Calculated properties

compound, space group, case, theory, result, experiment
CaPt6CuB2, P6/mmm, -, DFT (r2SCAN), V_zz at the Pt nucleus -10.5 ×10²¹ V/m²; asymmetry parameter of the electric field gradient at Pt 0.01, -
FeRhIr2, P4/mmm, 193Ir Mössbauer spectrum, DFT (r2SCAN), Ir quadrupole splitting 0.76 mm/s; V_zz at the Ir nucleus 4.95 ×10²¹ V/m²; asymmetry parameter of the electric field gradient at Ir 0.00, -
Au3Pt2Sc3, P-62m, -, DFT (r2SCAN), V_zz at the Pt nucleus 29.3 ×10²¹ V/m²; asymmetry parameter of the electric field gradient at Pt 0.00, -
Pt4IrFe3, Pmma, -, r2SCAN + SOC, magnetocrystalline anisotropy coefficient 1.62 MJ/m³; magneto-crystalline anisotropy energy E_MCA 0.38 meV per magnetic atom; magnetic anisotropy field H_K 3.6 T; magnetic hardness parameter κ 1.24; upper limit of the energy product 261 kJ/m³, -
Ir3SrBa2O12, Cm, -, DFT (r2SCAN), density of states at the Fermi level with spin-orbit coupling 0.25 per eV per atom, -
Y2BaSi2O7F2, P-1, -, DFT (r2SCAN), effective mass of the electron polaron 2.4 m0, -
NaCl-type LiBr, -, -, LAK, bulk modulus B_0 28 GPa, "bulk modulus 24.27 GPa (NaCl structure, Murnaghan fit to 45 kbar, piston displacement compression)"
Ir2TiHfSr, I-4m2, 193Ir nuclear gamma resonance (NGR) spectrum, DFT (r2SCAN), Ir quadrupole splitting -4.93 mm/s; V_zz at the Ir nucleus -31.9 ×10²¹ V/m²; asymmetry parameter of the electric field gradient at Ir 0.08, -